First-principles data

formula	case	method	result
third intermediate in the aqueous cleavage of the Si-O bond of SiF3-OSi(OSiH3)3 (a cluster model of SiO2) by HF	3 further explicit waters, etchant at 1 mol/L, associative path; at this point: adduct	ωB97M-V/SMD//B3LYP-D4	Wiberg bond order (WBO) of the silicon–oxygen bond to the leaving group 0.38; IAO partial charge of the central Si 2.00 e; partial charge on the leaving oxygen from intrinsic atomic orbital analysis -0.83 e
second transition state of Si-O bond breaking during aqueous etching of SiO2 with H2SO4 (modeled by the Si(OH)F2-OSiH3 cluster)	3 further explicit waters, etchant at 1 mol/L, its parts already together, associative path; at this point: H transfer	ωB97M-V/SMD//B3LYP-D4	Wiberg bond order (WBO) of the silicon–oxygen bond to the leaving group 0.48; IAO partial charge of the central Si 1.97 e; partial charge on the leaving oxygen from intrinsic atomic orbital analysis -0.91 e
aqueous Si(CH3)2(CH2OC(O)(C(CH3)(=CH2)))-OCH3	dash indicates the target bond, before onset of attack	ωB97M-V/SMD//B3LYP-D4	Wiberg bond order (WBO) of the silicon–oxygen bond to the leaving group 0.74; IAO partial charge of the central Si 1.57 e; partial charge on the leaving oxygen from intrinsic atomic orbital analysis -0.75 e; energy of the highest occupied molecular orbital -9.614 eV; LUMO energy (may be a diffuse state) 0.782 eV
the first intermediate in the aqueous cleavage of the Si-O bond of SiF3-OSi(OH)3 (a cluster model of SiO2) by NH2OH (by its O)	3 further explicit waters, etchant at 1 mol/L, associative path; at this point: adduct	ωB97M-V/SMD//B3LYP-D4	Wiberg bond order (WBO) of the silicon–oxygen bond to the leaving group 0.69; IAO partial charge of the central Si 2.01 e; partial charge on the leaving oxygen from intrinsic atomic orbital analysis -1.02 e
the fourth transition state in the aqueous cleavage of the Si-O bond of Si(OSiH3)F2-OSiH3 (a cluster model of SiO2) by water (helped by ethylenediamine)	3 further explicit waters, etchant at 1 mol/L, associative path; at this point: Si-O breaks	ωB97M-V/SMD//B3LYP-D4	Wiberg bond order (WBO) of the silicon–oxygen bond to the leaving group 0.20; IAO partial charge of the central Si 1.94 e; partial charge on the leaving oxygen from intrinsic atomic orbital analysis -1.03 e
the second transition state in the aqueous cleavage of the Si-O bond of SiF3-OSi(OH)2F (a cluster model of SiO2) by water	3 further explicit waters, in pure water, associative path; at this point: H transfer	ωB97M-V/SMD//B3LYP-D4	Wiberg bond order (WBO) of the silicon–oxygen bond to the leaving group 0.66; IAO partial charge of the central Si 2.04 e; partial charge on the leaving oxygen from intrinsic atomic orbital analysis -1.03 e
second transition state in the aqueous cleavage of the Si-O bond of Si(CH3)2(OH)-OSiH3 (a cluster model of a low-k organosilicate) by F⁻	3 further explicit waters, etchant at 1 mol/L, associative path; at this point: Si-O breaks	ωB97M-V/SMD//B3LYP-D4	Wiberg bond order (WBO) of the silicon–oxygen bond to the leaving group 0.22; IAO partial charge of the central Si 1.72 e; partial charge on the leaving oxygen from intrinsic atomic orbital analysis -1.02 e
second transition state in the aqueous cleavage of the Si-O bond of SiH3-OSiH3 (a cluster model of hydrogen silsesquioxane) by water	3 further explicit waters, in pure water, associative path; at this point: Si-O breaks and 2 H transfers	ωB97M-V/SMD//B3LYP-D4	Wiberg bond order (WBO) of the silicon–oxygen bond to the leaving group 0.42; IAO partial charge of the central Si 1.00 e; partial charge on the leaving oxygen from intrinsic atomic orbital analysis -1.01 e
second transition state in the aqueous cleavage of the Si-O bond of Si(CH3)2F-OSiH3 (a cluster model of a low-k organosilicate) by F⁻	3 further explicit waters, etchant at 1 mol/L, associative path; at this point: Si-O breaks	ωB97M-V/SMD//B3LYP-D4	Wiberg bond order (WBO) of the silicon–oxygen bond to the leaving group 0.10; IAO partial charge of the central Si 1.81 e; partial charge on the leaving oxygen from intrinsic atomic orbital analysis -1.04 e
first transition state in the aqueous cleavage of the Si-O bond of SiF3-OSi(CH3)3 (a cluster model of a silylated oxide or low-k film) by HF	3 further explicit waters, etchant at 1 mol/L, associative path; at this point: Si-F forms and 2 H transfers	ωB97M-V/SMD//B3LYP-D4	Wiberg bond order (WBO) of the silicon–oxygen bond to the leaving group 0.78; IAO partial charge of the central Si 2.08 e; partial charge on the leaving oxygen from intrinsic atomic orbital analysis -0.99 e; Wiberg index of the developing Si···F bond 0.19
intermediate in the aqueous cleavage of the Si-O bond of Si(OH)3-OHf(OH)3 (a cluster model of a silicate of Hf) by H3PO4	3 further explicit waters, etchant at 1 mol/L, associative path; at this point: adduct	ωB97M-V/SMD//B3LYP-D4	Wiberg bond order (WBO) of the silicon–oxygen bond to the leaving group 0.46; IAO partial charge of the central Si 1.89 e; partial charge on the leaving oxygen from intrinsic atomic orbital analysis -0.82 e
fifth transition state in the aqueous cleavage of the Si-O bond of SiF3-OPO(OH)2 (a cluster model of phosphosilicate glass) by HF2⁻	3 further explicit waters, etchant at 1 mol/L, associative path; at this point: Si-F forms and H transfer	ωB97M-V/SMD//B3LYP-D4	Wiberg bond order (WBO) of the silicon–oxygen bond to the leaving group 0.60; IAO partial charge of the central Si 2.05 e; partial charge on the leaving oxygen from intrinsic atomic orbital analysis -0.98 e; Wiberg index of the developing Si···F bond 0.04
transition state in the aqueous cleavage of the Si-O bond of Si(OSiH3)2(CH3)-OSiH3 (a cluster model of a low-k organosilicate) by H3PO4 with H3O⁺	3 further explicit waters, etchant at 1 mol/L, its parts already together, direct path with no adduct; at this point: Si-O forms, Si-O breaks and 2 H transfers	ωB97M-V/SMD//B3LYP-D4	Wiberg bond order (WBO) of the silicon–oxygen bond to the leaving group 0.47; IAO partial charge of the central Si 1.76 e; partial charge on the leaving oxygen from intrinsic atomic orbital analysis -0.92 e; Wiberg index of the developing Si···O bond 0.33
first intermediate in the aqueous cleavage of the Si-O bond of Si(OSi(OH)3)(OH)2-OSi(OH)3 (a cluster model of SiO2) by water	3 further explicit waters, in pure water, associative path; at this point: adduct	ωB97M-V/SMD//B3LYP-D4	Wiberg bond order (WBO) of the silicon–oxygen bond to the leaving group 0.62; IAO partial charge of the central Si 1.87 e; partial charge on the leaving oxygen from intrinsic atomic orbital analysis -1.02 e
first transition state in the aqueous cleavage of the Si-O bond of SiF3-OSO2OH (a cluster model of SiO2 in sulfuric acid) by water (helped by H3PO4)	3 further explicit waters, etchant at 1 mol/L, associative path; at this point: Si-O forms	ωB97M-V/SMD//B3LYP-D4	Wiberg bond order (WBO) of the silicon–oxygen bond to the leaving group 0.71; IAO partial charge of the central Si 2.08 e; partial charge on the leaving oxygen from intrinsic atomic orbital analysis -0.96 e; Wiberg index of the developing Si···O bond 0.21
first transition state in the aqueous cleavage of the Si-O bond of SiH2(OSiH3)-OSiH3 (a cluster model of hydrogen silsesquioxane) by water (helped by H3PO4)	3 further explicit waters, etchant at 1 mol/L, associative path; at this point: Si-O forms and 3 H transfers	ωB97M-V/SMD//B3LYP-D4	Wiberg bond order (WBO) of the silicon–oxygen bond to the leaving group 0.46; IAO partial charge of the central Si 1.33 e; partial charge on the leaving oxygen from intrinsic atomic orbital analysis -0.98 e; Wiberg index of the developing Si···O bond 0.50
second transition state in the aqueous cleavage of the Si-O bond of SiF3-OB(OH)2 (a cluster model of borosilicate glass) by F⁻	3 further explicit waters, etchant at 1 mol/L, associative path; at this point: Si-O forms	ωB97M-V/SMD//B3LYP-D4	Wiberg bond order (WBO) of the silicon–oxygen bond to the leaving group 0.63; IAO partial charge of the central Si 2.04 e; partial charge on the leaving oxygen from intrinsic atomic orbital analysis -0.88 e; Wiberg index of the developing Si···O bond 0.06
the first intermediate in the aqueous cleavage of the Si-O bond of Si(OH)2F-OSi(OH)3 (a cluster model of SiO2) by water (helped by H2PO4⁻)	3 further explicit waters, etchant at 1 mol/L, associative path; at this point: adduct	ωB97M-V/SMD//B3LYP-D4	Wiberg bond order (WBO) of the silicon–oxygen bond to the leaving group 0.67; IAO partial charge of the central Si 1.93 e; partial charge on the leaving oxygen from intrinsic atomic orbital analysis -1.03 e
second intermediate in the aqueous cleavage of the Si-O bond of Si(OSiH3)F2-OSiH3 (a cluster model of SiO2) by NH2OH (by its O)	3 further explicit waters, etchant at 1 mol/L, associative path; at this point: adduct	ωB97M-V/SMD//B3LYP-D4	Wiberg bond order (WBO) of the silicon–oxygen bond to the leaving group 0.55; IAO partial charge of the central Si 1.89 e; partial charge on the leaving oxygen from intrinsic atomic orbital analysis -1.01 e
second intermediate in the aqueous cleavage of the Si-O bond of SiF3-OPO(OH)2 (a cluster model of phosphosilicate glass) by water (helped by H3PO4)	3 further explicit waters, etchant at 1 mol/L, associative path; at this point: adduct	ωB97M-V/SMD//B3LYP-D4	Wiberg bond order (WBO) of the silicon–oxygen bond to the leaving group 0.61; IAO partial charge of the central Si 2.02 e; partial charge on the leaving oxygen from intrinsic atomic orbital analysis -0.97 e
first transition state in the aqueous cleavage of the Si-O bond of Si(OSiH3)(CH3)2-OSiH3 (a cluster model of a low-k organosilicate) by HF2⁻	3 further explicit waters, etchant at 1 mol/L, associative path; at this point: Si-F forms	ωB97M-V/SMD//B3LYP-D4	Wiberg bond order (WBO) of the silicon–oxygen bond to the leaving group 0.67; IAO partial charge of the central Si 1.68 e; partial charge on the leaving oxygen from intrinsic atomic orbital analysis -0.98 e; Wiberg index of the developing Si···F bond 0.19
TS3 for Si–O cleavage by H3PO4 in the SiO2 cluster model Si(OSiH3)2F-OSiH3 in aqueous solution	3 further explicit waters, etchant at 1 mol/L, associative path; at this point: Si-O breaks	ωB97M-V/SMD//B3LYP-D4	Wiberg bond order (WBO) of the silicon–oxygen bond to the leaving group 0.21; IAO partial charge of the central Si 1.96 e; partial charge on the leaving oxygen from intrinsic atomic orbital analysis -0.86 e
the first transition state in the aqueous cleavage of the Si-O bond of Si(OH)3-OSi(OH)3 (a cluster model of SiO2) by H3PO4 with H3O⁺	3 further explicit waters, etchant at 1 mol/L, its parts already together, associative path; at this point: Si-O forms and H transfer	ωB97M-V/SMD//B3LYP-D4	Wiberg bond order (WBO) of the silicon–oxygen bond to the leaving group 0.68; IAO partial charge of the central Si 1.91 e; partial charge on the leaving oxygen from intrinsic atomic orbital analysis -1.01 e; Wiberg index of the developing Si···O bond 0.24
intermediate in the aqueous cleavage of the Si-O bond of Si(CH3)(OH)2-OSiH3 (a cluster model of a low-k organosilicate) by F⁻ with NH4⁺	3 further explicit waters, etchant at 1 mol/L, its parts already together, associative path; at this point: adduct	ωB97M-V/SMD//B3LYP-D4	Wiberg bond order (WBO) of the silicon–oxygen bond to the leaving group 0.51; IAO partial charge of the central Si 1.80 e; partial charge on the leaving oxygen from intrinsic atomic orbital analysis -1.02 e; Si–F Wiberg index for the newly created bond 0.41
first intermediate in the aqueous cleavage of the Si-O bond of SiF3-OSiH3 (a cluster model of SiO2) by HF2⁻ with NH4⁺	3 further explicit waters, etchant at 1 mol/L, its parts already together, associative path; at this point: adduct	ωB97M-V/SMD//B3LYP-D4	Wiberg bond order (WBO) of the silicon–oxygen bond to the leaving group 0.70; IAO partial charge of the central Si 2.04 e; partial charge on the leaving oxygen from intrinsic atomic orbital analysis -1.03 e
the first transition state in the aqueous cleavage of the Si-O bond of Si(OSiH3)(OH)2-OSiH3 (a cluster model of SiO2) by HF	6 further explicit waters, etchant at 1 mol/L, associative path; at this point: Si-F forms	ωB97M-V/SMD//B3LYP-D4	Wiberg bond order (WBO) of the silicon–oxygen bond to the leaving group 0.72; IAO partial charge of the central Si 1.91 e; partial charge on the leaving oxygen from intrinsic atomic orbital analysis -1.01 e; Wiberg index of the developing Si···F bond 0.17
first intermediate in the aqueous cleavage of the Si-O bond of Si(OSiH3)(OH)2-OSiH3 (a cluster model of SiO2) by water (helped by H3PO4)	3 further explicit waters, etchant at 1 mol/L, associative path; at this point: adduct	ωB97M-V/SMD//B3LYP-D4	Wiberg bond order (WBO) of the silicon–oxygen bond to the leaving group 0.60; IAO partial charge of the central Si 1.87 e; partial charge on the leaving oxygen from intrinsic atomic orbital analysis -1.02 e
second intermediate in the aqueous cleavage of the Si-O bond of Si(OPO(OH)2)(OSiH3)2-OSiH3 (a cluster model of SiO2) by HF with H3O⁺	3 further explicit waters, etchant at 1 mol/L, its parts already together, associative path; at this point: adduct	ωB97M-V/SMD//B3LYP-D4	Wiberg bond order (WBO) of the silicon–oxygen bond to the leaving group 0.38; IAO partial charge of the central Si 1.93 e; partial charge on the leaving oxygen from intrinsic atomic orbital analysis -0.82 e; Si–F Wiberg index for the newly created bond 0.50
first intermediate in the aqueous cleavage of the Si-O bond of Si(OH)2F-OSiH3 (a cluster model of SiO2) by water	3 further explicit waters, in pure water, associative path; at this point: adduct	ωB97M-V/SMD//B3LYP-D4	Wiberg bond order (WBO) of the silicon–oxygen bond to the leaving group 0.68; IAO partial charge of the central Si 1.92 e; partial charge on the leaving oxygen from intrinsic atomic orbital analysis -1.03 e
second transition state in the aqueous cleavage of the Si-O bond of SiF3-OB(OH)2 (a cluster model of borosilicate glass) by HF	3 further explicit waters, etchant at 1 mol/L, associative path; at this point: Si-O forms and H transfer	ωB97M-V/SMD//B3LYP-D4	Wiberg bond order (WBO) of the silicon–oxygen bond to the leaving group 0.59; IAO partial charge of the central Si 2.02 e; partial charge on the leaving oxygen from intrinsic atomic orbital analysis -0.87 e; Wiberg index of the developing Si···O bond 0.18
first transition state of Si-O bond breaking in the aqueous etching of SiO2 by NH3 (modeled with the Si(OSiH3)2(OH)-OSiH3 cluster)	3 further explicit waters, etchant at 1 mol/L, associative path; at this point: Si-N forms	ωB97M-V/SMD//B3LYP-D4	Wiberg bond order (WBO) of the silicon–oxygen bond to the leaving group 0.70; IAO partial charge of the central Si 1.89 e; partial charge on the leaving oxygen from intrinsic atomic orbital analysis -1.01 e; Wiberg index of the developing Si···N bond 0.18
transition state in the aqueous cleavage of the Si-O bond of Si(CH3)3-OH (a cluster model of a low-k organosilicate) by HF with H3O⁺	3 further explicit waters, etchant at 1 mol/L, its parts already together, direct path with no adduct; at this point: Si-F forms, Si-O breaks and 3 H transfers	ωB97M-V/SMD//B3LYP-D4	Wiberg bond order (WBO) of the silicon–oxygen bond to the leaving group 0.43; IAO partial charge of the central Si 1.54 e; partial charge on the leaving oxygen from intrinsic atomic orbital analysis -0.70 e; Wiberg index of the developing Si···F bond 0.19